{"compound": "Ir2InO6", "space_group": "P21/m", "system": "Co_i", "method": "r2SCAN", "remark": "may include the filling of a band", "binding energy of one added Co atom [eV]": 0.65}
{"compound": "Zr6C3O2", "space_group": "C2/m", "system": "Co_i", "method": "r2SCAN", "binding energy of one added Co atom [eV]": -1.68, "volume that one added Co atom takes up [Å³]": 10.1, "change of the cell's net moment with one Co atom added [μB]": 0.00}
{"compound": "TaW", "space_group": "Fd-3m", "system": "interstitial Co", "method": "r2SCAN", "remark": "sensitive to the k-mesh, with the framework broken", "binding energy of one added Co atom [eV]": -4.99}
{"compound": "AlTi3C4", "space_group": "Pm-3m", "system": "Co_i", "method": "r2SCAN", "remark": "with the framework broken", "binding energy of one added Co atom [eV]": -1.86}
{"compound": "TiHf2N", "space_group": "Immm", "system": "Co_i", "method": "r2SCAN", "binding energy of one added Co atom [eV]": -2.10, "volume that one added Co atom takes up [Å³]": 12.0, "change of the cell's net moment with one Co atom added [μB]": 0.00}
{"compound": "Hf7Ca2O16", "space_group": "R-3", "system": "Co_i", "method": "r2SCAN", "binding energy of one added Co atom [eV]": -4.40, "volume that one added Co atom takes up [Å³]": 8.7, "change of the cell's net moment with one Co atom added [μB]": 1}
{"compound": "Gd2SrO4", "space_group": "Pnma", "system": "Co_i", "method": "r2SCAN", "binding energy of one added Co atom [eV]": -4.09, "volume that one added Co atom takes up [Å³]": 21.1, "change of the cell's net moment with one Co atom added [μB]": 1}
{"compound": "antiferroelectric lead zirconate", "system": "Co_i", "method": "r2SCAN", "remark": "with the framework broken", "binding energy of one added Co atom [eV]": -2.65}
{"compound": "HfSc4N5", "space_group": "Immm", "system": "Co_i", "method": "r2SCAN", "binding energy of one added Co atom [eV]": -6.24, "volume that one added Co atom takes up [Å³]": 15.2, "change of the cell's net moment with one Co atom added [μB]": 0.00}
{"compound": "wurtzite indium phosphide", "space_group": "P63mc", "system": "Co_i", "method": "r2SCAN+rVV10", "binding energy of one added Co atom [eV]": -2.35, "volume that one added Co atom takes up [Å³]": 5.4, "change of the cell's net moment with one Co atom added [μB]": 1}
{"compound": "Pd9Ba2Sb3", "space_group": "C2/c", "system": "Co_i", "method": "PBEsol", "binding energy of one added Co atom [eV]": -1.61, "volume that one added Co atom takes up [Å³]": 14.7, "change of the cell's net moment with one Co atom added [μB]": 1.48}
{"compound": "BeHg3Se4", "space_group": "I-42m", "system": "Co_i", "method": "r2SCAN+rVV10", "remark": "with one Hg atom pushed out of its site, may include the filling of a band, with the framework broken", "binding energy of one added Co atom [eV]": -1.81}
{"compound": "Hf5Si3N", "space_group": "P63/mcm", "system": "Co_i", "method": "r2SCAN", "binding energy of one added Co atom [eV]": -2.31, "volume that one added Co atom takes up [Å³]": 13.3, "change of the cell's net moment with one Co atom added [μB]": 0.00}